Computed values

formula & space group & system & method & remark & net unpaired spin on all carbon atoms combined [electrons] & net unpaired spin on all copper atoms combined [electrons] & net unpaired spin on all silicon atoms combined [electrons] \\
\hline
4H-SiC & P63mc & Cu on Si's site, 4H polytype, charge -1, spin 1, on the hexagonal site of Si, about C3v symmetry & HSE06 & not fully relaxed & 1.29 & 0.59 & 0.12 \\